DFT results

When amorphous SiO2/predominantly crystalline HfO2 with an oxide layer of 75% europium and 25% praseodymium is calculated with r2SCAN with HSE06's opening (remark: a learned potential made the glass; 4f levels left out), the computed band gap of the slab is 5.051 eV.

We ran r2SCAN with HSE06's opening on amorphous SiO2/largely crystalline HfO2 with an oxide layer of 75% Ca and 25% Sr (remark: a learned potential made the glass) and found that its computed band gap of the slab is 4.729 eV.

We ran r2SCAN with HSE06's opening on amorphous SiO2/largely crystalline HfO2 with an oxide layer of 50% In and 50% Li (remark: a learned potential made the glass) and found that its computed band gap of the slab is 4.267 eV.

When amorphous SiO2/predominantly crystalline HfO2 with an oxide layer of 50% beryllium and 50% cesium is calculated with r2SCAN with HSE06's opening (remark: a learned potential made the glass), the computed band gap of the slab is 4.540 eV.

When amorphous SiO2/predominantly crystalline HfO2 with an oxide layer of 75% zirconium and 25% praseodymium is calculated with r2SCAN with HSE06's opening (remark: a learned potential made the glass; 4f levels left out), the computed band gap of the slab is 5.058 eV.

When amorphous SiO2/predominantly crystalline HfO2 with an oxide layer of 75% aluminum and 25% germanium is calculated with r2SCAN with HSE06's opening (remark: a learned potential made the glass), the computed band gap of the slab is 4.925 eV.

When amorphous SiO2/predominantly crystalline HfO2 with an oxide layer of 75% boron and 25% silver is calculated with r2SCAN with HSE06's opening (remark: a learned potential made the glass), the computed band gap of the slab is 4.344 eV.

We ran r2SCAN with HSE06's opening on amorphous SiO2/predominantly crystalline HfO2 with an oxide layer of 50% scandium and 50% strontium (remark: a learned potential made the glass) and found that its computed band gap of the slab is 4.896 eV.

When amorphous SiO2/largely crystalline HfO2 with a mixed oxide layer of 50% B and 50% Sc at 10.9×10¹⁴ cations/cm² is calculated with r2SCAN with HSE06's opening (remark: a learned potential made the glass; this method failed its lab check), the computed band gap of the slab is 5.115 eV.

We ran r2SCAN with HSE06's opening on amorphous SiO2/predominantly crystalline HfO2 with an oxide layer of 75% beryllium and 25% germanium (remark: a learned potential made the glass) and found that its computed band gap of the slab is 4.932 eV.

When amorphous SiO2/largely crystalline HfO2 with a mixed oxide layer of 50% B and 50% Ba at 10.9×10¹⁴ cations/cm² is calculated with r2SCAN with HSE06's opening (remark: a learned potential made the glass; this method failed its lab check), the computed band gap of the slab is 4.749 eV.

When amorphous SiO2/predominantly crystalline HfO2 with an oxide layer of 75% lutetium and 25% gallium is calculated with r2SCAN with HSE06's opening (remark: a learned potential made the glass), the computed band gap of the slab is 4.945 eV.

We ran r2SCAN with HSE06's opening on amorphous SiO2/predominantly crystalline HfO2 with an oxide layer of 75% vanadium and 25% beryllium (remark: a learned potential made the glass) and found that its computed band gap of the slab is 3.039 eV.

We ran r2SCAN with HSE06's opening on amorphous SiO2/largely crystalline HfO2 with an oxide layer of 75% Rb and 25% Ge (remark: a learned potential made the glass) and found that its computed band gap of the slab is 4.323 eV.

When amorphous SiO2/predominantly crystalline HfO2 with an oxide layer of 50% phosphorus and 50% uranium is calculated with r2SCAN with HSE06's opening (remark: a learned potential made the glass), the computed band gap of the slab is 2.727 eV.

We ran r2SCAN with HSE06's opening on amorphous SiO2/predominantly crystalline HfO2 with an oxide layer of 75% yttrium and 25% magnesium (remark: a learned potential made the glass) and found that its computed band gap of the slab is 5.001 eV.

When amorphous SiO2/largely crystalline HfO2 with an oxide layer of 50% Dy and 50% V is calculated with r2SCAN with HSE06's opening (remark: a learned potential made the glass; 4f levels left out), the computed band gap of the slab is 3.218 eV.

We ran r2SCAN with HSE06's opening on amorphous SiO2/largely crystalline HfO2 with an oxide layer of 75% Ba and 25% Mg (remark: a learned potential made the glass) and found that its computed band gap of the slab is 4.614 eV.

We ran r2SCAN with HSE06's opening on amorphous SiO2/largely crystalline HfO2 with a mixed oxide layer of 50% Nb and 50% Zr at 10.9×10¹⁴ cations/cm² (remark: a learned potential made the glass; this method failed its lab check) and found that its computed band gap of the slab is 4.269 eV.

We ran r2SCAN with HSE06's opening on amorphous SiO2/predominantly crystalline HfO2 with an oxide layer of 50% gadolinium and 50% niobium (remark: a learned potential made the glass; 4f levels left out) and found that its computed band gap of the slab is 4.031 eV.

When amorphous SiO2/predominantly crystalline HfO2 with an oxide layer of 75% tellurium and 25% lanthanum is calculated with r2SCAN with HSE06's opening (remark: a learned potential made the glass), the computed band gap of the slab is 3.932 eV.

We ran r2SCAN with HSE06's opening on amorphous SiO2/largely crystalline HfO2 with an oxide layer of 50% La and 50% Ra (remark: a learned potential made the glass) and found that its computed band gap of the slab is 4.576 eV.

We ran r2SCAN with HSE06's opening on amorphous SiO2/predominantly crystalline HfO2 with an oxide layer of niobium at 10.9×10¹⁴ cations/cm² (remark: a learned potential made the glass; this method failed its lab check) and found that its computed band gap of the slab is 4.011 eV.

We ran r2SCAN with HSE06's opening on amorphous SiO2/predominantly crystalline HfO2 with an oxide layer of 50% magnesium and 50% thorium (remark: a learned potential made the glass) and found that its computed band gap of the slab is 5.054 eV.

When amorphous SiO2/predominantly crystalline HfO2 with an oxide layer of 75% tin and 25% lutetium is calculated with r2SCAN with HSE06's opening (remark: a learned potential made the glass), the computed band gap of the slab is 3.706 eV.

When amorphous SiO2/predominantly crystalline HfO2 with an oxide layer of 50% lutetium and 50% ytterbium is calculated with r2SCAN with HSE06's opening (remark: a learned potential made the glass; 4f levels left out), the computed band gap of the slab is 4.957 eV.

When amorphous SiO2/predominantly crystalline HfO2 with an oxide layer of 50% beryllium and 50% titanium is calculated with r2SCAN with HSE06's opening (remark: a learned potential made the glass), the computed band gap of the slab is 4.303 eV.

We ran r2SCAN with HSE06's opening on amorphous SiO2/predominantly crystalline HfO2 with an oxide layer of 75% sodium and 25% tantalum (remark: a learned potential made the glass) and found that its computed band gap of the slab is 4.646 eV.

We ran r2SCAN with HSE06's opening on amorphous SiO2/predominantly crystalline HfO2 with an oxide layer of 75% vanadium and 25% tin (remark: a learned potential made the glass) and found that its computed band gap of the slab is 2.940 eV.

When amorphous SiO2/predominantly crystalline HfO2 with an oxide layer of 75% gadolinium and 25% beryllium is calculated with r2SCAN with HSE06's opening (remark: a learned potential made the glass; 4f levels left out), the computed band gap of the slab is 5.075 eV.

We ran r2SCAN with HSE06's opening on amorphous SiO2/predominantly crystalline HfO2 with an oxide layer of 75% thorium and 25% germanium (remark: a learned potential made the glass) and found that its computed band gap of the slab is 5.038 eV.

We ran r2SCAN with HSE06's opening on amorphous SiO2/predominantly crystalline HfO2 with an oxide layer of 75% samarium and 25% zirconium (remark: a learned potential made the glass; 4f levels left out) and found that its computed band gap of the slab is 5.035 eV.